{"formula": "bare amorphous InGaZnO4", "case": "reaction SiH2Cl2 → SiH2Cl* + Cl* (dissociative adsorption), 1.16 nm² cell", "xc": "r2SCAN+rVV10", "remark": "one patch of a glass that a learned potential made", "length of the new Si-O bond in the product [Å]": 1.60, "length of the new Cl-Ga bond in the product [Å]": 2.14}
{"formula": "reaction of HCl with GaF2(H2O)–OGa(OH)2(H2O) (model compound for Ga2O3) that cleaves the Ga–O linkage in aqueous solution", "case": "route starting with metal binding of the new group, in 1 M pre-associated etchant with 3 extra explicit solvent waters", "xc": "r2SCAN-D4/SMD//B3LYP-D4", "remark": "this method missed its lab check; the change with temperature is unreliable; the metal has fewer neighbors than in many solids, so may react far more easily than its film; the metal may hold too few waters; ωB97M-V's barriers on metals are below measured ones; forms with a further bridge, which can be much lower, were left out", "log10 of the Eyring rate per bond in s⁻¹ (80 °C, 1 mol/L of preassociated etchant)": 7.2}
{"formula": "reaction of NH3 with Ge(SiH3)(OH)2–SiH3 (model compound for SiGe) that cleaves the Ge–Si linkage in aqueous solution", "case": "explicit solvation by 3 extra waters, 1 molar etchant, direct channel, not via an adduct", "xc": "ωB97M-V/C-PCM//B3LYP-D4", "remark": "this method missed its lab check; no saddle was found, so a constrained structure stands in for it", "Gibbs energy of the first transition state relative to the separated reactants (Ge-N forms and Ge-Si breaks, 25 °C) [kJ/mol]": 145.2}
{"formula": "gaseous Co(PF3)3", "case": "name: tris(trifluorophosphine)cobalt", "xc": "r2SCAN-D4//ωB97X-D3(BJ)", "remark": "not checked against measurements; the double hybrid and the other functionals disagree", "vertical electron affinity [eV]": 1.79, "adiabatic electron affinity [eV]": 2.67, "anion vertical detachment energy [eV]": 3.56}
{"formula": "bare TiN(100) versus amorphous SiO2 with 4.1 OH per nm²", "case": "initial uptake of tricarbonyl(trimethylenemethane)ruthenium after the inhibitor aniline (100 Pa; a full layer wherever it stays), precursor at 10 Pa", "xc": "transition-state theory on optB88-vdW//r2SCAN+rVV10 (no better than guessing on published processes)", "remark": "r2SCAN+rVV10 missed its lab check on sticking probabilities; first steps on ideal surfaces, not a film's selectivity; one patch of a glass that a learned potential made; the reference surface relaxed to a lower form; the slab has a lower form; this approach missed its lab check on selectivity; uptake on TiN(100) is rough", "log10 of the uptake rate on TiN(100) over that on SiO2 (150 °C)": -51.7}
{"formula": "aqueous-phase [Ru(C3H4N2)(OH)(H2O)4]2+", "case": "octahedral, doublet, ligand bound by 1 ring N, protonated at ring N; ligand, in any protonation state: imidazole", "xc": "B3LYP-D4/C-PCM with no outer waters", "bond length from Ru to the ligand's ring N [Å]": 2.037, "bond length from Ru to hydroxide [Å]": 1.915, "shortest bond length from Ru to water [Å]": 2.067, "longest bond length from Ru to water [Å]": 2.154}
{"formula": "a-Al2O3-coated a-InGaZnO4", "case": "In atom (bonded to 5 O at 2.14 to 2.22 Å; 0.6 Å into the amorphous Al2O3 from the interface) in a stack", "xc": "PBEsol ΔSCF on HSE06 geometries", "remark": "atoms' shifts narrowly missed their lab check; one small model of the interface; the band offset between the layers probably has the wrong sign", "core-level In 3d binding-energy shift (relative to the mean line inside the amorphous InGaZnO4) [eV]": 0.14, "initial-state part of the In 3d shift (relative to the mean line inside the amorphous InGaZnO4) [eV]": -0.05, "final-state (screening) part of the In 3d shift (relative to the mean line inside the amorphous InGaZnO4) [eV]": 0.19}
{"formula": "Ru", "sg": "P63/mmc", "case": "Mn on Ru's site at the I2 stacking fault on (0001)", "xc": "r2SCAN", "Bader charge of Mn (on the site nearest the fault plane) [e]": 0.72, "distance from Mn to its nearest atom (on the site nearest the fault plane) [Å]": 2.666, "Bader charge of Mn (far from the fault) [e]": 0.69, "distance from Mn to its nearest atom (far from the fault) [Å]": 2.644, "relaxation volume (far from the fault) [Å³]": -0.3}
{"formula": "SiCl4 adsorbate on a fluorinated α-Al2O3(0001) slab, 15.3 bridging F atoms/nm²", "case": "adsorbed without dissociation, 0.73/nm²", "xc": "RPA@PBEsol//r2SCAN+rVV10", "remark": "not checked against measurements", "adsorption energy (negative if bound) [eV]": -0.22}
{"formula": "N loss from HCN* to give CH* and N* on N-terminated ε-TaN(10-11)", "xc": "harmonic transition-state theory on r2SCAN+rVV10//rev-vdW-DF2", "remark": "the same calculation in rev-vdW-DF2 missed its lab check on barriers; the barrier may be too low, as DFT didn't follow the whole path", "log10 of the forward rate constant in s⁻¹ (200 °C)": -9.7, "log10 of the forward rate constant in s⁻¹ (300 °C)": -5.6, "log10 of the forward rate constant in s⁻¹ (400 °C)": -2.8, "log10 of the backward rate constant in s⁻¹ (300 °C, per site at unit coverages)": -10.1, "log10 of the reaction probability per collision from the gas (300 °C)": 0.0}
{"formula": "elementary step CO* → C* + O* on NiAl(110) (Al/Ni-terminated)", "xc": "rev-vdW-DF2", "remark": "not checked against measurements", "reaction energy (each species adsorbed separately) [eV]": -0.24}
{"formula": "alpha-quartz SiO2", "sg": "P3_221", "case": "N_{O}-Cu_{i}, charge +1, spin 1/2, about C1 symmetry, nucleus: O with 2 Si at 1.67 to 1.68 Å and 1 Cu at 1.93 Å, 1.93 Å from the atom with the most spin", "xc": "r2SCAN on HSE06 geometries", "remark": "in a test radical the isotropic part was over 25% off the all-electron value", "isotropic ¹⁷O hyperfine coupling a [MHz]": -11.3, "axial ¹⁷O hyperfine coupling b (A∥ = a + 2b) [MHz]": -3.97}